{"formula": "C1 O2", "sg": "P4₂/mnm", "case": "P = 1.5 GPa", "xc": "rev-vdW-DF2", "electron effective mass m* [mₑ]": 0.78}
{"formula": "Al2 Cd1 O4", "sg": "P2₁/m", "case": "(001) biaxial strain, ε = -2%", "xc": "DFT-PBEsol", "electron effective mass m* [mₑ]": 0.35}
{"formula": "NaAgSe", "sg": "Cmme", "xc": "DFT-r2SCAN", "electron effective mass m* [mₑ]": 0.40}
{"formula": "C₂₄H₅₆BiI₉N₄", "sg": "P1̄", "case": "uniaxial strain ∥ [010]: -1.5%", "xc": "DFT-HSE06", "electron effective mass m* [mₑ]": 5.24}
{"formula": "SrCu2O4", "sg": "I41/a", "case": "+3.6% shear strain between [110] and [001]", "xc": "DFT-r2SCAN", "remark": "doubtful: two programs disagree under PBEsol", "electron effective mass m* [mₑ]": 5.84}
{"formula": "C2 Ca1", "sg": "I4/mmm", "xc": "GLLB-SC", "electron effective mass m* [mₑ]": 0.48}
{"formula": "Au1 O6 Sc1 Sr2", "sg": "Fm3̄m", "case": "P = 6 GPa", "xc": "DFT-HSE06", "remark": "doubtful", "electron effective mass m* [mₑ]": 0.51}
{"formula": "Pt2 S3 Se3 Sn1", "sg": "P3m1", "case": "-2.4% equibiaxial strain in (0001), other strain components zero", "xc": "EV93", "remark": "doubtful", "electron effective mass m* [mₑ]": 0.53}
{"formula": "Cs1 F2 I1", "sg": "R3̄m", "xc": "DFT-r2SCAN", "electron effective mass m* [mₑ]": 0.91}
{"formula": "Ag3 O4 P1", "sg": "I4̄2m", "xc": "DFT-r2SCAN", "electron effective mass m* [mₑ]": 0.39}
{"formula": "Pb1 Se1 Te1 Zn1", "sg": "P3m1", "xc": "DFT-r2SCAN", "electron effective mass m* [mₑ]": 0.41}
{"formula": "As2SeSBr2", "sg": "Pm", "xc": "TASK", "electron effective mass m* [mₑ]": 0.51}